We ran r2SCAN on Y₂AgGa₂ [P4/mbm] and found that its average volume per atom is 22 Å^3/atom.